Calculated properties

compound, symmetry, case, method, remark, result
SnGeSe2, "Pmn2_1, #31", uniaxial strain ∥ [100]: -0.5%, rev-vdW-DF2, -, mh* (harmonic average over directions) 0.227 m₀; elastic strain energy 0.097 meV/atom; axial stress under uniaxial loading (tensile positive) -0.232 GPa
Sc2S2Se, "R-3m, #166", -, r2SCAN+D3(BJ), -, mh* (harmonic average over directions) 0.937 m₀; Voigt–Reuss–Hill shear modulus 22.64 GPa; VRH Young's modulus 57.27 GPa; C11 120.1 GPa; C12 32.06 GPa
zinc-blende beryllium sulfide, "F-43m, #216", (111)-plane biaxial strain: -1.5%, DFT-r2SCAN, -, mh* (harmonic average over directions) 0.466 m₀; elastic strain energy 5.115 meV/atom; half-trace of the in-plane stress tensor (compression negative) -3.768 GPa
Ba4BiTe2I, "I4/mmm, #139", -, mBEEF, -, mh* (harmonic average over directions) 0.431 m₀
zinc-blende aluminum nitride, -, -, SCAN+rVV10, doubtful, mh* (harmonic average over directions) 0.683 m₀
Na2MgH4, I4/mmm, -, DFT-r2SCAN, doubtful, mh* (harmonic average over directions) 1.040 m₀
Li2Ni2TeO6, "C2/m, #12", -, DFT-HSE06, not the ground state, mh* (harmonic average over directions) 3.112 m₀; max. atomic spin moment ms 1.717 μ_B
Cd4Zn3S6Se, "R3m, #160", -, DFT-r2SCAN, -, mh* (harmonic average over directions) 0.483 m₀
C4H6N2O4, "P-1, #2", P = 3 GPa, TASK, doubtful, mh* (harmonic average over directions) 2.987 m₀
C4H10Se, "P1, #1", -, r2SCAN+D3(BJ), -, mh* (harmonic average over directions) 3.572 m₀
CsRbNaAs, "P6_3mc, #186", P = 2 GPa, DFT-HSE06, doubtful: two programs disagree under PBEsol, mh* (harmonic average over directions) 1.058 m₀
Sr3In2O6, "I4/mmm, #139", (001)-plane biaxial strain: +1.5%, DFT-r2SCAN, -, mh* (harmonic average over directions) 0.884 m₀; elastic strain energy 5.018 meV/atom; half-trace of the in-plane stress tensor (compression negative) 3.519 GPa
In3Al2P3As2, "R3m, #160", -, DFT-PBEsol, -, mh* (harmonic average over directions) 0.168 m₀
monoclinic benzene (C6H6), P21/c, +1.5% biaxial strain in the (001) plane, r2SCAN+D3(BJ), doubtful, mh* (harmonic average over directions) 2.549 m₀
Ca2MoO5, C2, -, DFT-PBEsol, doubtful, mh* (harmonic average over directions) 2.358 m₀
PbZnTe2, "R3m, #160", "(0001) biaxial strain, ε∥ = +2%, ε⊥ = 0", SG4, -, mh* (harmonic average over directions) 0.448 m₀
La3Au3Bi2AsH3, "R3, #146", -, DFT-r2SCAN, -, mh* (harmonic average over directions) 0.215 m₀; Voigt–Reuss–Hill shear modulus 36.01 GPa; VRH Young's modulus 92.37 GPa; C11 138.2 GPa; C12 53.12 GPa
Zr3PtS6Se2, P3m1, -, r2SCAN+D3(BJ), -, mh* (harmonic average over directions) 2.029 m₀
Mg2Cd2HgTe5, Cm, +2% biaxial strain in the (001) plane, DFT-r2SCAN, -, mh* (harmonic average over directions) 0.303 m₀; elastic strain energy 4.044 meV/atom; half-trace of the in-plane stress tensor (compression negative) 0.959 GPa
Ag2In2S3Te, "C2, #5", -, AM05, -, mh* (harmonic average over directions) 0.169 m₀
Cs2SrF4, "I4/mmm, #139", -, mBEEF, doubtful, mh* (harmonic average over directions) 6.834 m₀
SiP2O6F2, "P-3, #147", "(0001) biaxial strain, ε∥ = +1.5%, ε⊥ = 0", HSE06+D3, doubtful, mh* (harmonic average over directions) 2.572 m₀
Pb2ScBiO6, "R-3, #148", -, DFT-r2SCAN, doubtful, mh* (harmonic average over directions) 1.601 m₀
C15H15N3O2, "P-1, #2", P = 1 GPa, rVV10, -, mh* (harmonic average over directions) 2.405 m₀